crystal & system & theory & remark & result \\
\hline
OH-terminated amorphous SiO2 (4.1 OH nm⁻²) & reaction O-[C4H12NSi]* + HfI4 → O-HfI3* + [C4H12NSi]I at a full inhibitor layer of bis(dimethylamino)dimethylsilane (bound by SiMe2(NMe2)2 + H* → SiC4H12N* + C2H7N; 2.1 per nm²), less one molecule per cell,, A = 1.45 nm², P = 10 Pa & transition-state theory on r2SCAN+rVV10 & not checked against measurements; one patch of a glass that a learned potential made; the reference layer relaxed to a lower form; the slab has a lower form; with estimated vibrations & log10 of the net rate per site in s⁻¹ at 150 °C, ignoring competing reactions -12.2; log10 of the net rate per site in s⁻¹ at 250 °C, ignoring competing reactions -10.2; log10 of the net rate per site in s⁻¹ at 350 °C, ignoring competing reactions -8.8 \\
non-crystalline Si3N4 with 4.3 surface NH2 and 4.3 surface NH per square nanometer & reaction Ru(tmm)(CO)3 → Ru(tmm)(CO)2* + CO (Ru(tmm)(CO)3 = tricarbonyl(trimethylenemethane)ruthenium) at a full inhibitor layer of dichlorodimethylsilane (bound by SiMe2Cl2 + H* → SiC2H6Cl* + HCl; 2.6 per nm²), less one molecule per cell,, A = 1.16 nm², P = 10 Pa & transition-state theory on HSE06-D3(BJ)//r2SCAN+rVV10 & not checked against measurements; an unconfirmed saddle; its edge-sharing tetrahedra may be unusually reactive; one patch of a glass that a learned potential made; the slab has a lower form; with estimated vibrations & log10 of the net rate per site in s⁻¹ at 150 °C, ignoring competing reactions -15.6; log10 of the net rate per site in s⁻¹ at 250 °C, ignoring competing reactions -12.7; log10 of the net rate per site in s⁻¹ at 350 °C, ignoring competing reactions -10.7 \\
bare Ru(0001) surface & reaction C6H13S* + H2 → HexSH + H* at a full inhibitor layer of hexanethiol (bound by HexSH → C6H13S* + ½ H2; 5.7 per nm²), A = 1.57 nm², P = 10 Pa & transition-state theory on r2SCAN+rVV10 & this method missed its lab check on layers' densities and losses; a higher saddle may lie on the way; a lower path may exist; the loss may only thin the layer & log10 of the net rate per site in s⁻¹ at 150 °C, ignoring competing reactions -16.8; log10 of the net rate per site in s⁻¹ at 250 °C, ignoring competing reactions -11.8; log10 of the net rate per site in s⁻¹ at 350 °C, ignoring competing reactions -8.5; log10 of the net rate per site in s⁻¹ at 450 °C, ignoring competing reactions -6.1 \\